crystal & case & functional & remark & result \\
\hline
In-Ga-Zn oxide (amorphous, 10:1:1 metal atomic ratio) & In atom (bonded to 5 O; 3.78 Å from the defect) at an O vacancy holding one H (charge +1; as H on metal; the missing O was bonded to 1 In, 1 Ga and 1 Zn; nearest metals Ga at 1.8 Å, Zn at 2.0 Å, In at 2.2 Å, In at 3.3 Å and In at 3.7 Å) & HSE06 on r²SCAN geometries & such values missed their lab check, which had only other elements; a learned potential made the glass; the structure isn't a minimum in HSE06 & ¹¹⁵In NQCC (C_Q) -201 MHz \\
aqueous cleavage of the Ga-O bond of Ga(OH)2(H2O)-OZn(OH)(H2O)2 (a cluster model of an oxide of In, Ga, Zn or Sn, such as IGZO or ITO) by OH⁻ & 1 M etchant, +3 explicit H2O, hydrolytic cleavage & ωB97M-V/C-PCM//B3LYP-D4 & this method missed its lab check; includes the metal's uptake of water; the metal may hold too few waters; forms with a further bridge, which can be much lower, were left out & Gibbs energy of activation Δ‡G from separated reactants (gallium–oxygen bond cleavage, T = 25 °C) -18.1 kJ/mol \\
zircon-type ZrSiO4 & substitutional N impurity at the O site, μ_tot(q = 0) = 1 μB, μ_tot(q = -1) = 0 μB & HSE06 & such energies were too low in their lab check & vertical photoluminescence energy for electron capture at charge 0 2.74 eV; vertical photoionisation energy for electron release from charge state -1 5.22 eV; vertical emission energy for radiative hole capture at charge state -1 1.23 eV; vertical photoionization energy for hole emission from charge state 0 3.72 eV \\
perovskite BaZrO3 with 1 Zn for Ba in 8 formula units & stress-free, space group P1, pseudocubic axes a ≤ b ≤ c & PBEsol & the same calculation in r2SCAN+rVV10 missed its lab check; the cell is polar, so this may be a frozen ferroelectric's response & soft TO mode frequency for E ∥ a 219 1/cm; frequency of the soft mode polarized along b 192 1/cm; soft-mode frequency along the c axis 201 1/cm; relative weight of the soft mode in the phonon part of the permittivity (E ∥ a) 0.11; soft-mode fraction of the ionic dielectric tensor component ε_ion,bb 0.19; Δε_soft/ε_ion along c 0.10 \\
α-cristobalite SiO2(101) at a hydroxyl coverage of 4.9 nm⁻² (one OH per silanol Si) & reaction O-Ta(NMe2)3(OH)* + H2O → O-Ta(NMe2)2(OH)2* + HNMe2 (co-reactant's ligand exchange; following O-H* + Ta(NMe2)5 → O-Ta(NMe2)4* + HNMe2 and then O-Ta(NMe2)4* + H2O → O-Ta(NMe2)3(OH)* + HNMe2; the grafted Ta is bonded to one O of the surface), computational cell spanning 1.63 nm^2 & HSE06-D3(BJ)//r²SCAN+rVV10 & - & calculated HOMO–LUMO gap of the thin slab before reaction (including surface states) 4.88 eV; vacuum-referenced highest occupied level of the unreacted slab -5.96 eV; slab LUMO energy relative to vacuum before the reaction step -1.09 eV; calculated gap between the highest occupied and lowest unoccupied levels of the thin slab at the transition state (surface states included) 3.97 eV; calculated thin-slab band gap including surface states after the reaction and removal of any gaseous product 4.46 eV; top of the slab's occupied states referenced to vacuum after the step once any gaseous product has left -6.17 eV \\
tetragonal (P42/nmc) HfO2 with Be on 3.12% of the cation sites and compensating vacancies on 1.56% of the O sites & clamped to the polar phase's (111) plane at 0% biaxial strain, in its own lowest orientation, one quasi-random Hf31BeO63 cell & HSE06 on r²SCAN+rVV10 geometries & not checked against measurements; the tetragonal cell is distorted, and is tetragonal only on average & calculated Eg (counting any defect levels) 6.2 eV \\
clean alpha-Al2O3 (1-102) & ordered monolayer of C6H6O (R-OH → RO* + H*, R = phenyl, H* on a surface anion), molecular coverage 4.11 nm⁻², 2 per periodic cell & rev-vdW-DF2 & this kind of calculation missed its lab check; such tilts were far too large & average cant angle of the tails, measured from the surface normal 35.5 ° \\
gallium arsenide GaAs & substitutional Sb impurity at the Ga site, μ_tot(q = +2) = 0 μB, μ_tot(q = +1) = 1 μB & HISS & from an extrapolated curve; such barriers missed their lab check, and real ones can be far lower & classical activation energy for electron capture at charge +2, from the CC diagram 0.41 eV \\